In4BAs3Sb2 (space group Cm) was studied in PET-OMat-S (machine-learned potential), where its lowest optical phonon at the zone centre (negative if imaginary) equals 41.26 cm⁻¹.